formula, symmetry, method, result, measured
NaLa(SO4)2, P-1, r²SCAN+rVV10, mass density 3.98 g cm⁻³; energy above the convex hull of competing phases -42 meV per atom; cohesive energy of the solid 5.17 eV/atom, -
HfVSi, I4/mmm, r2SCAN, mass density 8.95 g cm⁻³; energy above the convex hull of competing phases 18 meV per atom; cohesive energy of the solid 6.00 eV/atom; electronic DOS g(EF) 0.41 per eV per atom, -
La3Te2S, P-3m1, PBEsol, mass density 6.56 g cm⁻³; energy above the convex hull of competing phases 20 meV per atom; electronic DOS g(EF) 0.68 per eV per atom, -
La5CoGa2, Pbam, r²SCAN+rVV10, mass density 6.51 g cm⁻³; energy above the convex hull of competing phases 28 meV per atom; cohesive energy of the solid 4.37 eV/atom; electronic DOS g(EF) 0.79 per eV per atom, -
Zr2Se3, R-3, r2SCAN, mass density 5.87 g cm⁻³; energy above the convex hull of competing phases 22 meV per atom; cohesive energy of the solid 5.36 eV/atom; electronic DOS g(EF) 0.41 per eV per atom, -
La3ScSe6, R-3, r²SCAN+rVV10, mass density 5.03 g cm⁻³; energy above the convex hull of competing phases 91 meV per atom; cohesive energy of the solid 5.50 eV/atom, -
CaCN2, R-3m, r2SCAN, mass density 2.29 g cm⁻³; energy above the convex hull of competing phases -457 meV per atom, density 2.29 g/cm³ (given as specific gravity)
BaPtBi, P-6m2, r2SCAN, mass density 9.55 g cm⁻³; energy above the convex hull of competing phases -10 meV per atom; cohesive energy of the solid 4.22 eV/atom; electronic DOS g(EF) 0.67 per eV per atom, -
BaCu2O2, I41/amd, r²SCAN+rVV10, mass density 6.08 g cm⁻³; energy above the convex hull of competing phases 7 meV per atom; cohesive energy of the solid 4.76 eV/atom, -
TlSbO4, P21/c, r2SCAN, mass density 8.34 g cm⁻³; energy above the convex hull of competing phases 6 meV per atom; cohesive energy of the solid 3.91 eV/atom, -
Mg2ZnAs2, P3m1, r2SCAN, mass density 4.38 g cm⁻³; energy above the convex hull of competing phases 9 meV per atom; cohesive energy of the solid 2.73 eV/atom, -
Sr3Ni4Zn4, I-43m, r2SCAN, mass density 5.92 g cm⁻³; energy above the convex hull of competing phases 5 meV per atom; cohesive energy of the solid 2.92 eV/atom; electronic DOS g(EF) 0.79 per eV per atom, -